DFT results

compound & case & theory & remark & energy relative to the bulk rutile (P42/mnm) phase and free NH3 and H2O at 0 K [meV per cation] \\
\hline
a free-standing (101) film of 6 cation layers cut from rutile (P42/mnm) TiO2 & 2×1 cell, with 2 × (O replaced by NH) on each face per 50 Å² cell & r2SCAN+rVV10 & not checked against measurements; these methods wrongly put other TiO2 phases below rutile & 461.9 \\